Calculated properties

CsCuS in Cmcm, no. 63 was studied in DFT (r2SCAN), where its lowest optical phonon at the zone centre (negative if imaginary) equals 32.16 cm⁻¹.
Ag₂HgSnS₃Se in Cm, no. 8 (+2% uniaxial strain along [010], other dimensions held) was studied in DFT (PBEsol), where its lowest optical phonon at the zone centre (negative if imaginary) equals 25.55 cm⁻¹.
Ra₂YPO₆ in Fm3̄m, no. 225 was studied in BEEF-vdW, where its lowest optical phonon at the zone centre (negative if imaginary) equals 108.5 cm⁻¹.
Within hybrid DFT (HSE06), YRhC₂ in Amm2, no. 38 (+2% uniaxial strain along [010], other dimensions held) is found to have a lowest optical phonon at the zone centre (negative if imaginary) of 141.9 cm⁻¹.